Relaxed structures from a DFT study of the gas-phase ligand exchange MoCl5 + Al(C2H5)3 → Mo(C2H5)Cl4 + Al(C2H5)2Cl

They can include metastable forms and fragments. Learned potentials proposed many of the starting structures.

The products' complex (1 Al, 6 C, 5 Cl, 15 H and 1 Mo atoms, doublet), relaxed in ωB97X-D3(BJ):
28
pbc="F F F"
Mo 0.904 -2.228 0.839
Cl 1.294 -0.73 -1.096
Cl 2.775 -1.381 1.791
Cl 0.153 -3.43 2.566
Cl 0.021 -0.044 1.912
Cl 1.931 -3.888 -0.261
Al 0.274 1.061 -0.042
C -1.472 1.296 -0.892
H -2.225 0.594 -0.493
H -1.829 2.298 -0.589
C -1.426 1.212 -2.427
H -2.397 1.449 -2.894
H -1.137 0.205 -2.771
H -0.687 1.913 -2.851
C 1.591 2.483 0.106
H 1.124 3.312 0.672
H 1.749 2.891 -0.911
C 2.938 2.107 0.739
H 3.435 1.298 0.18
H 3.638 2.959 0.774
H 2.809 1.743 1.771
C -1.084 -2.129 0.169
H -1.155 -1.438 -0.678
H -0.852 -3.149 -0.236
C -2.344 -2.112 1.004
H -2.335 -2.878 1.789
H -2.475 -1.128 1.476
H -3.216 -2.286 0.351

The reactants' complex (1 Al, 6 C, 5 Cl, 15 H and 1 Mo atoms, doublet), relaxed in ωB97X-D3(BJ):
28
pbc="F F F"
Mo -0.123 1.575 2.892
Cl 0.736 2.882 1.354
Cl -1.378 0.503 1.221
Cl 1.011 2.651 4.527
Cl 0.641 -0.373 3.545
Cl -2.047 2.217 3.767
Al -0.02 -0.413 -0.763
C -1.495 -1.594 -1.315
H -2.427 -1.01 -1.429
H -1.269 -1.968 -2.333
C -1.729 -2.783 -0.371
H -2.55 -3.444 -0.701
H -1.979 -2.448 0.65
H -0.826 -3.41 -0.282
C 1.508 -1.258 0.156
H 1.849 -2.062 -0.526
H 1.161 -1.8 1.055
C 2.702 -0.356 0.497
H 2.432 0.445 1.206
H 3.547 -0.905 0.952
H 3.091 0.154 -0.4
C 0.274 1.263 -1.759
H 1.118 1.842 -1.345
H 0.627 0.94 -2.76
C -0.96 2.161 -1.929
H -0.777 3.027 -2.59
H -1.81 1.602 -2.357
H -1.307 2.562 -0.962
